We ran HSE06+D3(BJ) on Mo1 Re2 S5 Te1 (Cm) (remark: doubtful: the cell and its end members may not have kept one structure) and found that its energy relative to the composition-weighted average of Mo$_3$S$_5$Te and Re$_3$S$_5$Te in their Cm forms is -1.520 meV per atom.